DFT results

tetragonal ordered Mg0.5Cd0.5Te (space group P-4m2, tetragonal)
functional: HSEsol
net magnetic moment: 0.00 μB/atom

Cu2HgSiS4 (space group Pmn21)
functional: r²SCANh
net magnetic moment: 0.00 μB/atom

cubic UNi4Pt (space group F-43m, cubic)
functional: DFT (r2SCAN)
net magnetic moment: 0.03 μB/atom

Y7Ru2Te2 (space group Imm2)
functional: hybrid DFT (HSE06)
remark: the magnetic order is undecided
net magnetic moment: 0.13 μB/atom

hexagonal perovskite Ba3Fe2TeO9
functional: r²SCAN+U
net magnetic moment: 0.00 μB/atom

monoclinic Zn3Se2S (space group Cc, monoclinic)
functional: r²SCAN+rVV10
net magnetic moment: 0.00 μB/atom

tetragonal Rh2UO6 (space group P42/mnm, tetragonal)
functional: hybrid DFT (HSE06)
net magnetic moment: 0.00 μB/atom

trigonal discandium carbide (space group P-3m1, trigonal)
functional: rev-vdW-DF2
net magnetic moment: 0.00 μB/atom

orthorhombic ordered Ba0.5Sr0.5Sm2O4 (space group Pmc21, orthorhombic)
functional: r²SCAN+rVV10
remark: 4f moments left out
net magnetic moment: 0.00 μB/atom

monoclinic Cu2CdGeTe3Se (space group Cm, monoclinic)
functional: hybrid DFT (HSE06)
net magnetic moment: 0.00 μB/atom

LuSn2 (space group Cmcm)
functional: DFT (r2SCAN)
net magnetic moment: 0.00 μB/atom

Ba2SiO4 (space group I4/mmm)
functional: r²SCAN0
net magnetic moment: 0.00 μB/atom

Li3YIn4 (space group Im-3m)
functional: r²SCAN+rVV10
net magnetic moment: 0.00 μB/atom

gamma-iron oxyhydroxide (space group Cmc21, orthorhombic)
functional: r²SCAN+U
net magnetic moment: 0.00 μB/atom

tetragonal Zn2GeS4 (space group I-42m, tetragonal)
functional: HSEsol
net magnetic moment: 0.00 μB/atom

orthorhombic Ca2BN2F (space group Pnma, orthorhombic)
functional: DFT (r2SCAN)
net magnetic moment: 0.00 μB/atom

Li2InAlSe4 (space group I-4)
functional: r²SCAN+rVV10
net magnetic moment: 0.00 μB/atom

triclinic MgAl2Si2O8 (space group P-1, triclinic)
functional: r²SCAN+rVV10
net magnetic moment: 0.00 μB/atom

orthorhombic MoRu2 (space group Cmcm, orthorhombic)
functional: DFT (r2SCAN)
net magnetic moment: 0.00 μB/atom

monoclinic BaMn2Si2O7 (space group C2/c, monoclinic)
functional: r²SCAN+U
net magnetic moment: 0.00 μB/atom

monoclinic BaCrTeO6 (space group C2, monoclinic)
functional: r²SCAN+U
net magnetic moment: 0.00 μB/atom

trigonal Tl6Si2O7 (space group P-3, trigonal)
functional: DFT (r2SCAN)
net magnetic moment: 0.00 μB/atom

cubic Pt6AuSb (space group Fm-3m, cubic)
functional: rev-vdW-DF2
net magnetic moment: 0.00 μB/atom

tetragonal ordered Cd0.5Zn0.5S (space group P-4m2, tetragonal)
functional: r²SCAN+rVV10
net magnetic moment: 0.00 μB/atom

monoclinic Fe13Co2 (space group C2/m, monoclinic)
functional: DFT (r2SCAN)
net magnetic moment: 2.52 μB/atom

monoclinic SrZnB2O5 (space group C2, monoclinic)
functional: PBE0
net magnetic moment: 0.00 μB/atom

DyTiSbO6 (space group P312)
functional: hybrid DFT (HSE06)
remark: 4f moments left out
net magnetic moment: 0.00 μB/atom

tetragonal LaMgGeSi (space group I41/amd, tetragonal)
functional: DFT (r2SCAN)
net magnetic moment: 0.00 μB/atom

cubic dititanium nitride (space group Fd-3m, cubic)
functional: DFT (r2SCAN)
net magnetic moment: 0.00 μB/atom

tetragonal Fe4Pt (space group I4/m, tetragonal)
functional: DFT (r2SCAN)
net magnetic moment: 2.38 μB/atom

tetragonal Y2RuCd (space group P4/mmm, tetragonal)
functional: r²SCAN+rVV10
net magnetic moment: 0.00 μB/atom

Sn3Se4 (space group R-3m)
functional: r²SCAN+rVV10
net magnetic moment: 0.00 μB/atom